compound & space group & case & functional & remark & result \\
\hline
Ga-Zn-O in the amorphous phase (Ga:Zn at. ratio 1:1) & - & O atom (bonded to 1 Ga and 2 Zn; to 2 Ga and 2 Zn without the defect; 3.19 Å from the defect) at an O vacancy (charge 0; the missing O was bonded to 1 Ga and 2 Zn; nearest metals Ga at 1.5 Å, Zn at 1.6 Å, Zn at 1.8 Å, Zn at 2.9 Å and Zn at 3.8 Å) & LAK on r2SCAN geometries & such values missed their lab check; a learned potential made the glass & quadrupole coupling C_Q of ¹⁷O 2.75 MHz \\
gas-phase ligand-exchange reaction RhH(CO)$_4$ + In(CH$_3$)$_3$ → Rh(CH$_3$)(CO)$_4$ + InH(CH$_3$)$_2$ & - & - & r2SCAN-D4//ωB97X-D3(BJ) & not checked against measurements & reaction enthalpy at 298 K 46.6 kJ/mol \\
aqueous-phase attack of the HF$_2$⁻ ion that cleaves the Si–N bond of Si(OH)$_3$-NHSiH$_3$ (a cluster representing silicon nitride) & - & 1 further explicit water, etchant at 1 mol/L, associative path & PBE0-D3(BJ)/SMD//B3LYP-D4 & this method missed its lab check; with so few waters the separated reactants lie too high, so the etchant seems too reactive & Gibbs energy of the product complex relative to the separated reactants (25 °C) -26.1 kJ/mol \\
monoclinic ZrO$_2$, space group P21/c, doped with erbium (6.25% of cation sites) and containing 1.56% compensating oxygen vacancies & - & clamped to the polar phase's (001) plane at +2% biaxial strain, in its own lowest orientation, one quasi-random Zr30Er2O63 cell & r²SCAN & not checked against measurements & energy relative to the polar Pca21 film -74.5 meV per formula unit \\
otherwise clean Ge(001)-2×1 under +1.5% in-plane strain & - & reaction GeH3* → GeH2* + H* (decomposition of an adsorbed fragment; the group's H moves to a surface Ge atom that is two bonds from its site, and its Ge atom bonds to a surface Ge atom that is two bonds from its site) at the two atoms of one dimer (Ge-GeH3 and Ge-H), 2.64 nm² cell & rev-vdW-DF2//r2SCAN+rVV10 & not checked against measurements; a state with two lone dangling bonds may have a lower, spin-polarized form & reaction energy 0.26 eV \\
w-AlN & - & $\mathrm{H_{i}}$-$\mathrm{Ti_{Al}}$ complex, charge +1, spin 1/2, about Cs symmetry, nucleus: Al with 4 N at 1.87 to 1.89 Å, 3.16 Å from the atom with the most spin, mean of 2 alike & PBEsol on HSE06 geometries & this charge is never the stable one & quadrupole coupling eQVzz/h of ²⁷Al -2.23 MHz; net spin on the atom (in its Voronoi cell) 0.005 electrons \\
wurtzite GaN & - & $\mathrm{V_{N}}$-$\mathrm{Mg_{Ga}}$ complex, net spin 0 μB at charge +2 and 1 μB at charge +1 & r²SCAN & one charge is never the lowest (negative U); this method missed its lab check & transition level above valence band (+2/+1) 0.22 eV; transition level below conduction band (+2/+1) 2.14 eV \\
a-HfO$_2$/a-SiO$_2$ stack & - & O atom (bonded to 1 Si at 1.67 Å and 2 Hf at 2.03 to 2.25 Å; 2.9 Å from the defect's centre; 0.2 Å into the amorphous SiO2 from the interface) at an O vacancy with added F (charge +1; 1.2 Å into the amorphous HfO2 from the interface) in a stack & r2SCAN ΔSCF on HSE06 geometries & atoms' shifts narrowly missed their lab check; one small model of the interface; includes a wider rearrangement of the stack & core-level O 1s binding-energy shift (relative to the same atom without the defect) 0.43 eV \\
OH-terminated amorphous Al$_2$O$_3$ (7.2 OH nm⁻²) & - & Zn atom (in C2H5Zn; bonded to C, and to 2 O of the surface) of the adsorbed product of the step O-H* + ZnEt2 → O-ZnEt* + C2H6, coverage 0.90 per nm² & r2SCAN ΔSCF on r2SCAN+rVV10 geometries & its lab check passed, but had no case like this; one small patch, and a learned potential made the glass; the surface is metastable, as it has a lower form; its calibration, in a metal, may not carry over; the product may have lower forms & core-level Zn 2p3/2 binding energy (from the vacuum level of the adsorbate-free surface, calibrated to one measured line) 1027.68 eV \\
bare (0001)-oriented β-Si$_3$N$_4$ surface & - & F atom (bonded to Si of the surface; F-surface Si 1.58 Å) of reacted CF4 (split into CF2 (on N) and 2 × F (on Si)), coverage 0.67 per nm² & r2SCAN on r2SCAN+rVV10 geometries & the surface is metastable, as it has a lower form; other products may be lower & Bader charge of F (ground state) -0.84 e; Bader charge of F (with the core hole, counting its charge) -0.02 e; adsorbate's gain of Bader electrons with the core hole (which overstates the charge transfer) 0.20 \\
anatase TiO2 with 1 In for Ti and 1 F for O in 16 formula units & - & lowest arrangement found, stress-free, space group Pmm2, the ideal anatase cell's axes a ≤ b, single domain at 0 K and fixed strain & LDA & the same calculation in r2SCAN+rVV10 missed its lab check & permittivity between fields of ±1 MV/cm (along b) 63.0; polarization induced by 1 MV/cm (along b) 5.49 μC/cm²; energy density stored at 1 MV/cm (along b) 2.61 J/cm³ \\
4H-SiC & P6$_3$mc & $\mathrm{Ti_{Si}}$-$\mathrm{Mg_{Si}}$ complex, 4H polytype, charge -1, spin 1/2, on the quasi-cubic site of Si and the quasi-cubic site of Si, about C1 symmetry, nucleus: Mg with 4 C at 2.07 to 2.18 Å, part of the defect, 2.18 Å from the atom with the most spin & DD-PBE0 on HSE06 geometries & - & quadrupole coupling eQVzz/h of ²⁵Mg 14.6 MHz; net spin on the atom (in its Voronoi cell) 0.050 electrons \\
hexagonal Hf & P6$_3$/mmc & vacancy-mediated migration of gold, on Hf's site, paired with a vacancy of Hf & PBEsol on r2SCAN geometries & the same calculation in r2SCAN missed its lab check on differences between solutes & activation energy of diffusion with equilibrium vacancies 3.08 eV; activation energy of diffusion at a fixed vacancy concentration 0.73 eV \\
Ir(acac)(CO)$_2$* → Ir(CO)$_2$* + acac* on Ir(111) with 15.5 Zn per nm² preadsorbed & - & 1.61 nm² cell, acac: acetylacetonate & optB88-vdW//rev-vdW-DF2 & the same calculation in rev-vdW-DF2 missed its lab check on clean surfaces' barriers; DFT didn't follow the whole path; it binds differently on the clean surface & energy of the transition state less that on the clean surface, both relative to the gas 1.51 eV \\
reaction CO* → C* + O* on Si-terminated tetragonal WSi2(112) precovered with 14.5 Si per nm² & - & 1.24 nm² cell & r2SCAN+rVV10//rev-vdW-DF2 & not checked against measurements; the surface itself rearranges; the layer rearranges into a lower form than its reference; an adsorbed state may be short-lived; the search may have missed a lower arrangement of the layer & reaction energy (each species adsorbed separately) -2.44 eV \\
α-cristobalite SiO$_2$(101) at a hydroxyl coverage of 4.9 nm⁻² (one OH per silanol Si) & - & reaction O-Si(OMe)3* + H2O → O-Si(OH)(OMe)2* + MeOH (co-reactant's ligand exchange; following O-H* + Si(OMe)4 → O-Si(OMe)3* + MeOH; the grafted Si is bonded to one O of the surface), 1.63 nm² cell & HSE06-D3(BJ)//r2SCAN+rVV10 with a CCSD(T) cluster correction & r2SCAN+rVV10 missed its lab check on barriers; a higher saddle may lie on the way & activation barrier (from the adsorbed state) 1.49 eV; transition-state energy (relative to the separated reactants) 0.74 eV; reverse barrier (from the adsorbed products) 1.13 eV \\